r2SCAN+rVV10+SOC gives tetragonal HfZr3Au2 in No. 99 a density of states within about 0.2 eV of the Fermi energy of 0.403 states/eV per atom.
PBEsol predicts that tetragonal Sc4PdGa3 in No. 123 has a lowest q = 0 optical phonon frequency ν_opt (minus sign if imaginary) of 77.66 1/cm.